CoCuInBi (Pmc21), (1 1 0) face, 12.9-Å-thick slab; r²SCAN (remark: doubtful: it includes the strain energy of another functional's geometry); surface energy σ: 0.7 J/m2
LiTlCl4 (C2/m); MACE-MPA-0+D3(BJ) (machine-learned potential); lowest Γ-point phonon frequency excluding acoustic modes (imaginary reported as negative): 62.26 cm⁻¹
CaCo6As4 (P-6m2); HSE; near-Fermi-level density of states (DOS, window half-width ≈ 0.4 eV): 0.415 states/eV per atom
VFe4Al3 (P4/mmm), tin atom occupying an aluminum lattice site (Sn_Al) (site 2 of 2), 1 in every 12 substituted; GGA-PBEsol (remark: doubtful); net μ_spin per cell: 4.754 Bohr magnetons
Bi2S2Te (Cm); r²SCAN; theoretical E_gap: 1.1 eV
ScAgTe2O8 (Cmmm), (1 0 0) face, 10.1-Å-thick slab; MACE-MPA-0+D3(BJ) (machine-learned potential); surface energy σ: 1.4 J/m2
In2PSb (P3m1), Ge substituting for P, 1 in 9; r²SCAN+SOC (remark: doubtful: it includes the strain energy of another functional's geometry); energy of substitution: 0.8 eV
ZrIr2Si, (001)-oriented film, approximately 10 Å thick, indexed in the unit cell of the ordered structure; HSE; near-Fermi-level density of states (DOS, window half-width ≈ 0.2 eV): 0.458 states/eV per atom